CsLiPuO3 (P21/m) was studied in r²SCAN, where its effective density of valence states at 300 K equals 2.3e+20 per cm³, its distance to the next valence band of its spin equals 0.21 eV and its distance to the valence top of the other spin equals 2.06 eV.
Within r²SCAN, KIr(HF2)F4 (P1) is found to have an effective density of valence states at 300 K of 1.6e+21 per cm³, a distance to the next valence band of its spin of 0.08 eV and a distance to the valence top of the other spin of 0.23 eV.
Pu(TeO3)2 (P21/c) was studied in r²SCAN, where its effective density of valence states at 300 K equals 4.8e+20 per cm³, its distance to the next valence band of its spin equals 0.00 eV and its distance to the valence top of the other spin equals 0.56 eV.
Within r²SCAN, EuMgH4 (Cmc21) is found to have an effective density of valence states at 300 K of 2e+20 per cm³, a distance to the next valence band of its spin of 0.09 eV and a distance to the valence top of the other spin of 2.38 eV.
Within r²SCAN, GdSc(BO3)2 (R-3) is found to have an effective density of valence states at 300 K of 9e+19 per cm³, a distance to the next valence band of its spin of 0.38 eV and a distance to the valence top of the other spin of 0.18 eV.
MgSc2VO6 (P1) was studied in r²SCAN+U, where its effective density of valence states at 300 K equals 5.9e+20 per cm³, its distance to the next valence band of its spin equals 1.53 eV and its distance to the valence top of the other spin equals 1.59 eV.
Within r²SCAN, Ba3VO6 (Cmc21) is found to have an effective density of valence states at 300 K of 3.2e+20 per cm³, a distance to the next valence band of its spin of 0.08 eV and a distance to the valence top of the other spin of 0.46 eV.
Pb2VOF6 (C2/c) was studied in r²SCAN+U, where its effective density of valence states at 300 K equals 5.4e+20 per cm³, its distance to the next valence band of its spin equals 0.00 eV and its distance to the valence top of the other spin equals 1.63 eV.
Cu(C3H4O3N)2·2H2O (P-1) was studied in r²SCAN+rVV10, where its effective density of valence states at 300 K equals 6.8e+20 per cm³, its distance to the next valence band of its spin equals 0.66 eV and its distance to the valence top of the other spin equals 0.22 eV.
Within r²SCAN+U, NaNiRhCl6 (P-31c) is found to have an effective density of valence states at 300 K of 7e+20 per cm³, a distance to the next valence band of its spin of 0.00 eV and a distance to the valence top of the other spin of 0.03 eV.
Within r²SCAN+U, Rb2FeCl2F2 (C2/m) is found to have an effective density of valence states at 300 K of 2.3e+21 per cm³, a distance to the next valence band of its spin of 1.78 eV and a distance to the valence top of the other spin of 0.91 eV.
Within r²SCAN, NaNpS2 (I41/amd) is found to have an effective density of valence states at 300 K of 3.7e+19 per cm³, a distance to the next valence band of its spin of 0.07 eV and a distance to the valence top of the other spin of 2.17 eV.
BaAg2NpBr8 (P-1) was studied in r²SCAN+rVV10, where its effective density of valence states at 300 K equals 3.8e+20 per cm³, its distance to the next valence band of its spin equals 0.07 eV and its distance to the valence top of the other spin equals 0.01 eV.
Within r²SCAN+U, YVSbO6 (Cc) is found to have an effective density of valence states at 300 K of 6.9e+20 per cm³, a distance to the next valence band of its spin of 0.00 eV and a distance to the valence top of the other spin of 1.41 eV.
Within r²SCAN+U+rVV10, CsFeInCl6 (C2) is found to have an effective density of valence states at 300 K of 8.6e+20 per cm³, a distance to the next valence band of its spin of 1.34 eV and a distance to the valence top of the other spin of 0.77 eV.
CmAtBr2 (C2/m) was studied in r²SCAN+rVV10, where its effective density of valence states at 300 K equals 4.6e+19 per cm³ and its distance to the next valence band of its spin equals 0.11 eV.